| crystal | symmetry | functional | resistivity rise at 300 K [% per K] | resistivity at 77 K [μΩ cm] | resistivity of 8nm wire along best of three axes at 300 K [μΩ cm] | current weighted mean free path at 300 K [nm] | Drude lifetime at 300 K [fs] | electronic thermal conductivity by Wiedemann Franz at 300 K [W/(m K)] |
|---|---|---|---|---|---|---|---|---|
| Y₄ZnS₃ | I4/mmm, tetragonal | r2SCAN meta-GGA | 0.37 | 4.8 | 53 | 12 | 21 | 20 |
| Nb7Ru6B8 | P6/m | r2SCAN meta-GGA | 0.43 | 7.3 | 44 | 3.6 | 9.8 | 9.6 |
| Y₂Ni₂Sn | Immm, orthorhombic | PBEsol + spin-orbit coupling | 0.35 | 6.5 | 43 | 4.8 | 11 | 21 |
| La₂Pd₆Zn | P3̄m1, trigonal | r2SCAN meta-GGA | 0.35 | 2.5 | 17 | 19 | 26 | 57 |
| ordered TiGa₀.₂Al₀.₈ | P4/mmm, tetragonal | r2SCAN meta-GGA | 0.38 | 2.1 | 21 | 5.9 | 12 | 42 |
| Nb6Ni16Ge7 | Fm-3m | r2SCAN meta-GGA | 0.37 | 14 | 130 | 3.2 | 14 | 7.6 |
| BaPtGe | P213 | r2SCAN meta-GGA | 0.35 | 6.8 | 81 | 13 | 23 | 20 |
| LiRhIn₂ | Fm3̄m, cubic | r2SCAN meta-GGA | 0.35 | 1.7 | 20 | 11 | 11 | 84 |
| LaIr₂GeSi | I4mm, tetragonal | PBEsol + spin-orbit coupling | 0.37 | 3.6 | 20 | 9.2 | 15 | 33 |
| Mg₄Ir₇As₆ | Im3̄m, cubic | PBEsol + spin-orbit coupling | 0.36 | 16 | 110 | 4.3 | 11 | 8.3 |
| Pt₂Te | P6₃/mmc, hexagonal | PBEsol + spin-orbit coupling | 0.35 | 3.6 | 31 | 7.2 | 9.4 | 41 |
| CaAg₂Ge₂ | I4/mmm, tetragonal | r2SCAN meta-GGA | 0.35 | 2.1 | 22 | 14 | 14 | 63 |
| TiNb₃Ir₄ | P4/mmm, tetragonal | PBEsol + spin-orbit coupling | 0.35 | 6.2 | 35 | 3.6 | 4.6 | 23 |
| Pt3Te2 | R32 | r2SCAN meta-GGA | 0.35 | 4.1 | 46 | 11 | 16 | 35 |
| TmAu₃Al₇ | R3̄c, rhombohedral | r2SCAN meta-GGA | 0.38 | 2.5 | 36 | 16 | 21 | 40 |
| SrAuAl | P2₁3, cubic | r2SCAN meta-GGA | 0.35 | 6.2 | 91 | 15 | 23 | 23 |